{"formula": "orthorhombic Pb5Sn2Se7", "sg": "Immm", "case": "neutral V(Se) center (site 3 of 4), 28-atom cell, from the pure elements", "xc": "MACE-MPA-0 (machine-learned potential)", "defect formation energy [eV]": 1.87}